Calculated properties

Crystal & Symmetry & Theory & ΔE$_{f}$ [eV per atom] \\
\hline
KNi$_{2}$Ga$_{9}$ intermetallic & P$\bar{6}$2m & r2SCAN meta-GGA & -0.2 \\
barium orthovanadate (Ba$_{3}$V$_{2}$O$_{8}$) & R$\bar{3}$m & r2SCANh & -3.2 \\
SrAg$_{2}$ intermetallic & Imma & OFR2 & -0.3 \\
Ca2Rh3Si & R-3m & r2SCAN meta-GGA & -0.7 \\
La$_{3}$Hg$_{13}$ intermetallic & Amm2 & r2SCAN meta-GGA & -0.4 \\
Nb$_{3}$W$_{2}$Mo$_{4}$ intermetallic & P$\bar{3}$m1 & vdW-DF3-opt2 & -0.1 \\
BiP$_{5}$ (bismuth phosphide) & P2$_{1}$ & r2SCAN meta-GGA & 0.0 \\
Pt$_{2}$MnSi (platinum manganese silicide) & Cmcm & r2SCAN meta-GGA & -0.7 \\